First-principles data

HgPbBaO₂Cl₂ (Cm) | HSE06 | V/N: 24.0 Å3/atom
NiPt₂Si₃ (R3m) | HISS | V/N: 15.0 Å3/atom
Ba2LaRuO6 (P-1) | M05-2X | net spin moment: 0.30 μB per atom
Al₄Co₃Pt (P4/mmm) | MS-B86bl | V/N: 12.1 Å3/atom
La2AgAuO4 (P-1), +1% uniaxial strain along [010] | r²SCAN-L | calculated band gap: 2.02 eV
Co₂PtCuO₄ (P2/c), P = 4 GPa | PBEsol (remark: doubtful: two programs disagree under PBEsol) | DOS within ~0.4 eV of EF: 0.532 states/eV per atom
TaNbWMo (P4/nmm) | HSE12s | DOS within ~0.4 eV of EF: 0.656 states/eV per atom
Bi₃In₃Te₅Se (Cm) | BLYP (remark: doubtful: it includes the strain energy of another functional's geometry) | formation energy from the elements: -0.24 eV per atom